Calculated properties

Calculations on Ac2Sn2O7 [Fd-3m] with r2SCAN yield an electron occupation of the 5p subshell per tin atom of 0.9, an occupied Sn 5p band centre relative to the VBM of -3.01 eV, an electron occupation of the 2p subshell per oxygen atom of 4.9 and an occupied O 2p band centre relative to the VBM of -1.53 eV.

Calculations on hexagonal Ba3O9Os2Zn [No. 194] with r2SCAN yield an electron occupation of the 2p subshell per oxygen atom of 5.1 and an occupied O 2p band centre relative to the VBM of -3.60 eV.

With r2SCAN, we obtain for tetragonal AlAu4Ga3Sr2 [No. 115] an electron occupation of the 5d subshell per gold atom of 9.6, an Au 5d-band center vs. EF (occupied states) of -5.13 eV, an electron occupation of the 4s subshell per gallium atom of 1.5, a Ga 4s-band center vs. EF (occupied states) of -6.36 eV, an electron occupation of the 4p subshell per gallium atom of 2.6 and a Ga 4p-band center vs. EF (occupied states) of -2.98 eV.

With r2SCAN, we obtain for tetragonal B2InRh5Y2 [No. 127] an electron occupation of the 5p subshell per indium atom of 2.2, an In 5p-band center vs. EF (occupied states) of -3.07 eV, an electron occupation of the 2p subshell per boron atom of 2.4 and a B 2p-band center vs. EF (occupied states) of -4.09 eV.

Calculations on monoclinic Cu3Mn2Pt4 [No. 12] with r2SCAN yield an electron occupation of the 3d subshell per manganese atom of 5.5, a Mn 3d-band center vs. EF (occupied states) of -3.04 eV, an electron occupation of the 5d subshell per platinum atom of 9.1, a Pt 5d-band center vs. EF (occupied states) of -3.41 eV, an electron occupation of the 3d subshell per copper atom of 9.8 and a Cu 3d-band center vs. EF (occupied states) of -2.63 eV.

With r2SCAN, we obtain for orthorhombic AlCoGa [No. 62] an electron occupation of the 3d subshell per cobalt atom of 8.1, a Co 3d-band center vs. EF (occupied states) of -1.69 eV, an electron occupation of the 4s subshell per gallium atom of 1.1, a Ga 4s-band center vs. EF (occupied states) of -6.92 eV, an electron occupation of the 4p subshell per gallium atom of 2.2 and a Ga 4p-band center vs. EF (occupied states) of -3.54 eV.

Calculations on Ca3ScTa3N8 [R-3m] with r2SCAN yield an electron occupation of the 3d subshell per scandium atom of 1.4, an occupied Sc 3d band centre relative to the VBM of -2.66 eV, an electron occupation of the 5d subshell per tantalum atom of 2.7, an occupied Ta 5d band centre relative to the VBM of -3.90 eV, an electron occupation of the 2p subshell per nitrogen atom of 4.3 and an occupied N 2p band centre relative to the VBM of -2.83 eV.

Calculations on tetragonal AlLi2Te4Tl [No. 82] with r²SCAN+rVV10 yield an electron occupation of the 6s subshell per thallium atom of 1.3, an occupied Tl 6s band centre relative to the VBM of -6.16 eV, an electron occupation of the 6p subshell per thallium atom of 1.6, an electron occupation of the 3p subshell per aluminum atom of 1.8, an electron occupation of the 5s subshell per tellurium atom of 1.7 and an occupied Te 5s band centre relative to the VBM of -10.31 eV.

With r2SCAN, we obtain for orthorhombic GeNiPr [No. 62] an electron occupation of the 4p subshell per germanium atom of 3.0 and a Ge 4p-band center vs. EF (occupied states) of -2.43 eV.

Calculations on Cu5Se2S2 [Cm] with r2SCAN yield an electron occupation of the 3d subshell per copper atom of 9.6, a Cu 3d-band center vs. EF (occupied states) of -2.61 eV, an electron occupation of the 4p subshell per selenium atom of 4.8, a Se 4p-band center vs. EF (occupied states) of -3.44 eV, an electron occupation of the 3p subshell per sulfur atom of 4.9 and a S 3p-band center vs. EF (occupied states) of -4.00 eV.

Calculations on orthorhombic EuO16Ta6 [No. 38] with r2SCAN yield an electron occupation of the 5d subshell per europium atom of 0.8, a Eu 5d-band center vs. EF (occupied states) of -6.13 eV, an electron occupation of the 4f subshell per europium atom of 6.8, a Eu 4f-band center vs. EF (occupied states) of -0.14 eV, an electron occupation of the 5d subshell per tantalum atom of 2.3 and a Ta 5d-band center vs. EF (occupied states) of -7.07 eV.

Calculations on tetragonal AgCu3Zr8 [No. 123] with r2SCAN yield an electron occupation of the 4d subshell per zirconium atom of 3.1, a Zr 4d-band center vs. EF (occupied states) of -1.67 eV, an electron occupation of the 3d subshell per copper atom of 9.7, a Cu 3d-band center vs. EF (occupied states) of -3.48 eV, an electron occupation of the 4d subshell per silver atom of 9.7 and an Ag 4d-band center vs. EF (occupied states) of -5.46 eV.

Calculations on cubic AuMgTiZn [No. 216] with r2SCAN yield an electron occupation of the 3d subshell per titanium atom of 3.2, a Ti 3d-band center vs. EF (occupied states) of -1.92 eV, an electron occupation of the 5d subshell per gold atom of 9.6, an Au 5d-band center vs. EF (occupied states) of -5.62 eV, an electron occupation of the 3d subshell per zinc atom of 10 and a Zn 3d-band center vs. EF (occupied states) of -7.78 eV.

Calculations on orthorhombic Ca3GePd3 [No. 63] with r2SCAN yield an electron occupation of the 4d subshell per palladium atom of 9.6, a Pd 4d-band center vs. EF (occupied states) of -3.14 eV, an electron occupation of the 4s subshell per germanium atom of 1.6, a Ge 4s-band center vs. EF (occupied states) of -8.61 eV, an electron occupation of the 4p subshell per germanium atom of 3.4 and a Ge 4p-band center vs. EF (occupied states) of -2.89 eV.

Calculations on orthorhombic Ga10SnZn2 [No. 69] with r2SCAN yield an electron occupation of the 3d subshell per zinc atom of 10, a Zn 3d-band center vs. EF (occupied states) of -7.87 eV, an electron occupation of the 4s subshell per gallium atom of 1.2, a Ga 4s-band center vs. EF (occupied states) of -5.62 eV, an electron occupation of the 4p subshell per gallium atom of 2.0 and a Ga 4p-band center vs. EF (occupied states) of -4.30 eV.

Calculations on GaRh3O6 [P2/m] with r2SCAN yield an electron occupation of the 2p subshell per oxygen atom of 4.8 and an O 2p-band center vs. EF (occupied states) of -5.07 eV.

With r2SCAN, we obtain for monoclinic Ag5Au2Zn12 [No. 12] an electron occupation of the 4d subshell per silver atom of 9.9, an Ag 4d-band center vs. EF (occupied states) of -5.40 eV, an electron occupation of the 5d subshell per gold atom of 9.8, an Au 5d-band center vs. EF (occupied states) of -5.36 eV, an electron occupation of the 3d subshell per zinc atom of 10 and a Zn 3d-band center vs. EF (occupied states) of -7.84 eV.

With r2SCAN, we obtain for HfTiMnIr [F-43m] an electron occupation of the 5d subshell per hafnium atom of 3.1, a Hf 5d-band center vs. EF (occupied states) of -3.15 eV, an electron occupation of the 3d subshell per titanium atom of 2.8, a Ti 3d-band center vs. EF (occupied states) of -2.54 eV, an electron occupation of the 3d subshell per manganese atom of 6.0 and a Mn 3d-band center vs. EF (occupied states) of -1.49 eV.

With r2SCAN, we obtain for tetragonal Al4Ir3La2Pt [No. 115] an electron occupation of the 5d subshell per platinum atom of 9.0, a Pt 5d-band center vs. EF (occupied states) of -4.12 eV, an electron occupation of the 3p subshell per aluminum atom of 2.0 and an Al 3p-band center vs. EF (occupied states) of -3.51 eV.

Calculations on orthorhombic HfInRh [No. 63] with r2SCAN yield an electron occupation of the 5d subshell per hafnium atom of 2.9, a Hf 5d-band center vs. EF (occupied states) of -2.48 eV, an electron occupation of the 4d subshell per rhodium atom of 8.3, a Rh 4d-band center vs. EF (occupied states) of -2.80 eV, an electron occupation of the 5s subshell per indium atom of 1.0 and an In 5s-band center vs. EF (occupied states) of -6.79 eV.

Calculations on orthorhombic AgLa3Rh [No. 62] with r2SCAN yield an electron occupation of the 5d subshell per lanthanum atom of 2.2, a La 5d-band center vs. EF (occupied states) of -1.67 eV, an electron occupation of the 4f subshell per lanthanum atom of 0.2, a La 4f-band center vs. EF (occupied states) of -1.93 eV, an electron occupation of the 4d subshell per rhodium atom of 8.2 and a Rh 4d-band center vs. EF (occupied states) of -2.86 eV.

With r²SCAN+rVV10, we obtain for monoclinic Ba5Br6O4Si [No. 15] an electron occupation of the 5p subshell per barium atom of 5.9, an occupied Ba 5p band centre relative to the VBM of -10.80 eV, an electron occupation of the 3p subshell per silicon atom of 0.9, an occupied Si 3p band centre relative to the VBM of -3.06 eV, an electron occupation of the 2p subshell per oxygen atom of 5.3 and an occupied O 2p band centre relative to the VBM of -1.51 eV.

With r2SCAN, we obtain for monoclinic Ba5O15ScTi4 [No. 8] an electron occupation of the 5p subshell per barium atom of 5.9, a Ba 5p-band center vs. EF (occupied states) of -10.07 eV, an electron occupation of the 3d subshell per scandium atom of 1.3, a Sc 3d-band center vs. EF (occupied states) of -2.18 eV, an electron occupation of the 3d subshell per titanium atom of 2.0 and a Ti 3d-band center vs. EF (occupied states) of -2.75 eV.

With r2SCAN, we obtain for hexagonal MoSiTa [No. 189] an electron occupation of the 5d subshell per tantalum atom of 4.0, a Ta 5d-band center vs. EF (occupied states) of -2.76 eV, an electron occupation of the 4d subshell per molybdenum atom of 5.5, a Mo 4d-band center vs. EF (occupied states) of -2.41 eV, an electron occupation of the 3p subshell per silicon atom of 2.8 and a Si 3p-band center vs. EF (occupied states) of -3.94 eV.

With r2SCAN, we obtain for tetragonal Ca2Ge4MgPt3 [No. 115] an electron occupation of the 5d subshell per platinum atom of 9.1, a Pt 5d-band center vs. EF (occupied states) of -3.83 eV, an electron occupation of the 4s subshell per germanium atom of 1.6, a Ge 4s-band center vs. EF (occupied states) of -8.94 eV, an electron occupation of the 4p subshell per germanium atom of 3.2 and a Ge 4p-band center vs. EF (occupied states) of -3.33 eV.

Calculations on orthorhombic HfO4Sn [No. 65] with r2SCAN yield an electron occupation of the 5d subshell per hafnium atom of 1.6, an occupied Hf 5d band centre relative to the VBM of -3.25 eV, an electron occupation of the 5s subshell per tin atom of 0.6, an occupied Sn 5s band centre relative to the VBM of -6.53 eV, an electron occupation of the 5p subshell per tin atom of 0.9 and an occupied Sn 5p band centre relative to the VBM of -3.97 eV.

Calculations on Ti2RhGa [Cmmm] with r2SCAN yield an electron occupation of the 3d subshell per titanium atom of 2.9, a Ti 3d-band center vs. EF (occupied states) of -1.84 eV, an electron occupation of the 4d subshell per rhodium atom of 8.3, a Rh 4d-band center vs. EF (occupied states) of -3.00 eV, an electron occupation of the 4s subshell per gallium atom of 1.2 and a Ga 4s-band center vs. EF (occupied states) of -7.08 eV.

With r2SCAN, we obtain for hexagonal AuSb3Zr5 [No. 193] an electron occupation of the 4d subshell per zirconium atom of 3.3, a Zr 4d-band center vs. EF (occupied states) of -2.11 eV, an electron occupation of the 5d subshell per gold atom of 9.5, an Au 5d-band center vs. EF (occupied states) of -5.40 eV, an electron occupation of the 5s subshell per antimony atom of 1.5 and a Sb 5s-band center vs. EF (occupied states) of -10.33 eV.

With r2SCAN, we obtain for monoclinic As4Ca2HfNb [No. 10] an electron occupation of the 5d subshell per hafnium atom of 2.9, an electron occupation of the 4d subshell per niobium atom of 4.0, a Nb 4d-band center vs. EF (occupied states) of -2.97 eV, an electron occupation of the 4s subshell per arsenic atom of 1.6, an As 4s-band center vs. EF (occupied states) of -11.02 eV and an electron occupation of the 4p subshell per arsenic atom of 4.2.

With r2SCAN, we obtain for Li5Br4Cl [P3m1] an electron occupation of the 4p subshell per bromine atom of 5.8, an occupied Br 4p band centre relative to the VBM of -1.02 eV, an electron occupation of the 3p subshell per chlorine atom of 5.8 and an occupied Cl 3p band centre relative to the VBM of -1.69 eV.

With r2SCAN, we obtain for YPd2Ge [Pnma] an electron occupation of the 4p subshell per germanium atom of 3.0 and a Ge 4p-band center vs. EF (occupied states) of -3.53 eV.

With r2SCAN, we obtain for orthorhombic CoMnMo [No. 74] an electron occupation of the 4d subshell per molybdenum atom of 5.3, a Mo 4d-band center vs. EF (occupied states) of -2.49 eV, an electron occupation of the 3d subshell per manganese atom of 5.7, a Mn 3d-band center vs. EF (occupied states) of -3.02 eV, an electron occupation of the 3d subshell per cobalt atom of 7.8 and a Co 3d-band center vs. EF (occupied states) of -2.27 eV.